Computed values

Al2PSb (space group P-4m2), Sn substituting for Sb, 1 in 8 / mBJ (remark: doubtful) / net spin moment of the cell 0.350 μB / largest spin moment on one atom 0.100 μB
BN (space group P-6m2), C substituting for N (site 1 of 2), 12.5% C / r2SCAN+rVV10 / net spin moment of the cell 1 μB / largest spin moment on one atom 0.221 μB
BiNbLi$_2$O$_6$ (space group R3, rhombohedral), neutral $\mathrm{V_{Li}}$ (3-fold site), 40 atoms/cell / PBE / net spin moment of the cell 0.999 μB / largest spin moment on one atom 0.159 μB
beta-GaSe (space group P63/mmc), Sb substituting for Se, 1 in 16 / PBE+D3(BJ) (remark: doubtful) / net spin moment of the cell 0.130 μB / largest spin moment on one atom 0.020 μB
MoW$_2$S$_3$Se$_3$, $\mathrm{I_{Se}}$ (site 3 of 3) in a sheet, 16.7% I substitution / LDA (remark: doubtful) / net spin moment of the cell 0.308 μB / largest spin moment on one atom 0.133 μB
SiO2 (space group P1), Al substituting for Si (site 3 of 4), 1 in 16 / r2SCAN / net spin moment of the cell 1 μB / largest spin moment on one atom 0.315 μB
Al$_4$In$_2$NP$_5$ (space group P1, triclinic), neutral $\mathrm{P_{Al}}$ (site 3 of 4), 24 atoms/cell / WC / net spin moment of the cell 0.004 μB / largest spin moment on one atom 0.000 μB
Al$_5$GaN$_6$ (space group P3m1, trigonal), neutral $\mathrm{V_{N}}$ (site 1 of 6), 48 atoms/cell / rSCAN (remark: doubtful: the moment doesn't fit the electron count, so bands are partly filled on this k-mesh) / net spin moment of the cell 0.625 μB / largest spin moment on one atom 0.029 μB
Ge$_2$SiN$_4$ (space group I$\bar{4}$2d, tetragonal), $\mathrm{Sb_{Ge}}$, 1 of 8 replaced / MS2 / net spin moment of the cell 0.926 μB / largest spin moment on one atom 0.163 μB
ordered Ge$_{0.5}$Si$_{0.5}$O$_2$ (space group C222$_1$, orthorhombic), $\mathrm{P_{O}}$ (site 1 of 2), 1 of 16 replaced / PBEsol / net spin moment of the cell 1 μB / largest spin moment on one atom 0.355 μB
TlSbO$_2$ (space group P4mm, tetragonal), $\mathrm{Ge_{Sb}}$, (001) biaxial strain ε$_∥$ = -2.25% (ordered-cell indexing), 1 of 8 sublattice sites / LDA (remark: doubtful) / net spin moment of the cell 0.072 μB / largest spin moment on one atom 0.010 μB
Ba2H3NO6 (space group P-62m), La substituting for Ba, 1 in 4 / LDA / net spin moment of the cell 1 μB / largest spin moment on one atom 0.153 μB